DFT results

Task: estimate the Vashishta (force field) result for alpha-quartz SiO2 (P3121) (-1.5% biaxial strain in the (0001) plane).
Answer: minimum optical phonon frequency ω_min at the Γ point (imaginary modes negative) 117.2 1/cm

Task: estimate the GFN1-xTB (tight binding) result for 2H-aluminum phosphide (+2% strain along the [1-100] axis, no transverse cell relaxation).
Answer: minimum optical phonon frequency ω_min at the Γ point (imaginary modes negative) 95.00 1/cm

Task: estimate the GGA-PBE result for rhombohedral germanium selenide (R3m).
Answer: minimum optical phonon frequency ω_min at the Γ point (imaginary modes negative) 98.07 1/cm

Task: estimate the rVV10 result for GeBi2In2Te7 (P-3m1).
Answer: minimum optical phonon frequency ω_min at the Γ point (imaginary modes negative) -63.87 1/cm

Q: What does SevenNet-0 (machine-learned potential) give for WTi2VO8 (C222) (remark: doubtful: it relaxed to a cell whose proportions differ from the given one's by over 8%)?
A: The minimum optical phonon frequency ω_min at the Γ point (imaginary modes negative) is 63.50 1/cm.

Q: What does PET-MAD-S 1.6 (machine-learned potential) give for MgSnN2 (R3m) (+1% biaxial strain in the (11-20) plane)?
A: The minimum optical phonon frequency ω_min at the Γ point (imaginary modes negative) is 135.3 1/cm.

Q: What does PET-OMat-S (machine-learned potential) give for ordered Ge0.75Si0.25 (P3m1) ((0001)-plane biaxial strain: -0.75%)?
A: The minimum optical phonon frequency ω_min at the Γ point (imaginary modes negative) is 52.60 1/cm.

Q: What does GGA-PBEsol give for ordered AlP0.6As0.4 (I-4m2) (-2.25% (110) biaxial strain, out-of-plane dimension fixed)?
A: The minimum optical phonon frequency ω_min at the Γ point (imaginary modes negative) is 74.33 1/cm.